{"compound": "α-alumina", "space_group": "R-3c, #167", "system": "vanadium incorporated on the Al sublattice, charge +1, spin 1/2, about C1 symmetry, nucleus: V with 6 O at 1.80 to 2.00 Å, part of the defect and with the most spin", "method": "r2SCAN on HSE06 geometries", "remark": "transition-metal guests' couplings missed their lab check; the orbital term is left out, and may be large", "⁵¹V isotropic HFCC [MHz]": -95.2, "dipolar ⁵¹V hyperfine coupling T (A∥ = a_iso + 2T) [MHz]": -103}
{"compound": "4H-SiC", "space_group": "P63mc", "system": "vanadium (V, which isn't a vacancy) on Si's site next to interstitial F, 4H polytype, charge +1, spin 1/2, on the quasi-cubic site of Si, about C1 symmetry, nucleus: V with 1 F at 1.85 Å, 4 C at 1.91 to 2.14 Å and 3 Si at 2.52 to 2.57 Å, part of the defect and with the most spin", "method": "DD-PBE0 on HSE06 geometries", "remark": "transition-metal guests' couplings missed their lab check; the orbital term is left out, and may be large", "⁵¹V isotropic HFCC [MHz]": -99.7, "dipolar ⁵¹V hyperfine coupling T (A∥ = a_iso + 2T) [MHz]": -84.8}